{"formula": "Si(110) surface with all other sites capped by H", "case": "band of the antisymmetric Ge-H stretch of GeH3 bonded to Si (one mode per cell) at the reacting site before the step GeH3* → GeH* + H2(g) (at two bonded surface atoms (Si-GeH3 and Si-H)), cell area 1.3 nm²", "xc": "r2SCAN+rVV10", "average length of the bonds undergoing the stretching vibration [Å]": 1.533, "longitudinal interatomic force constant (Cartesian IFC) of the bond [eV/Å²]": 15.4}